DFT results

Compound, Space group, Case, Method, Remark, Result
Er3BeCrS7, P63, -, r²SCAN, -, highest phonon frequency 560 cm-1; highest longitudinal phonon frequency at gamma 551 cm-1; mean phonon frequency 231 cm-1; Debye temperature of the mean phonon frequency 444 K; widest phonon gap 153 cm-1; zero point energy 43.0 meV/atom
brownmillerite Sr₂ScGaO₅, -, p-type carriers, r²SCAN with spin–orbit coupling, -, Seebeck coefficient at 600 K (doping 1e+18 per cm³) 671 μV/K; Seebeck coefficient at 600 K (doping 1e+19 per cm³) 474 μV/K; Seebeck coefficient at 600 K (doping 1e+20 per cm³) 280 μV/K; Seebeck coefficient at 600 K (doping 1e+21 per cm³) 117 μV/K
La3Ru, Pnma, -, r²SCAN, -, electron phonon coupling lambda 1.17; three lowest branches share of lambda 16 %; superconducting temperature 5.9 K; superconducting temperature anisotropic 6.1 K; superconducting temperature by McMillan's formula 5.8 K; superconducting temperature by Allen and Dynes formula 6.2 K
Zn2SiO5, Imm2, -, r²SCAN, -, "rms displacement at 298 K (O, a) 0.104 Å; rms displacement at 298 K (O, b) 0.106 Å; rms displacement at 298 K (O, c) 0.114 Å"
SrCaMnGaO₅, C2, at T = 300 K, r²SCAN+U, -, median free path (heat carriers) 35 nm; median speed (heat carriers) 3.4 km/s; median lifetime (heat carriers) 8.3 ps
Ga5P3Te2S, Pmm2, at 600 K, r²SCAN, -, frequency below which heat is carried in 100 nm grains (50%) 59 cm-1; frequency below which heat is carried in 100 nm grains (90%) 124 cm-1
Ca₂ScAlSe₅, Cmc2₁, -, r²SCAN, -, mean longitudinal polar phonon 27 meV
α-gadolinium metaborate, -, at T = 300 K, r²SCAN, -, median speed (heat carriers along the worst direction) 2.0 km/s; median lifetime (heat carriers along the worst direction) 3.2 ps
CsB₃H₈ (cesium octahydrotriborate), Cmcm, -, r²SCAN, -, powder d 0.00 pm/V; largest d with pump and harmonic polarised alike 0.00 pm/V
Sr₂MgP₂, Cmc2₁, p-type carriers, r²SCAN with spin–orbit coupling, -, Seebeck coefficient at 900 K (doping 1e+18 per cm³) 702 μV/K; Seebeck coefficient at 900 K (doping 1e+19 per cm³) 504 μV/K; Seebeck coefficient at 900 K (doping 1e+20 per cm³) 312 μV/K; Seebeck coefficient at 900 K (doping 1e+21 per cm³) 145 μV/K
CaPdIn₂, Cmcm, -, r²SCAN, without LO-TO splitting, top optical phonon 191 cm⁻¹
Sr₂MgPtO₆, R3̄, at T = 300 K, r²SCAN, -, lattice thermal conductivity (a) 1.8 W/(m K); lattice thermal conductivity (b) 1.8 W/(m K); lattice thermal conductivity (c) 2.1 W/(m K)
CaFe2O4-type strontium yttrium oxide, -, at T = 300 K, r²SCAN, -, cubic forces at classical thermal displacements percent of harmonic 14; four phonon percent of heat carrying phonons scattering 11; tunnelling percent of conductivity 11
FeNbF₆, P1̄, -, r²SCAN+U, -, highest mode slope -6.5 cm-1/GPa; highest mode Gruneisen parameter -0.11; least Gruneisen parameter of modes from 50 cm-1 -1.2; bulk modulus 11 GPa
MgTa₂S₄, Imm2, at T = 600 K, r²SCAN, -, lattice thermal conductivity 7.0 W/(m K); isotopically pure lattice thermal conductivity 7.0 W/(m K); lattice thermal conductivity in 100 nm grains 4.9 W/(m K); lattice thermal diffusivity 3.2 mm²/s; isochoric heat capacity 2.18 MJ/(m³ K); heat capacity weighted anharmonic linewidth percent of frequency 2.6
rutile ZnF2, P42/mnm, -, r²SCAN, -, mean on site force constant (Zn) 175 N/m; mean on site force constant (F) 111 N/m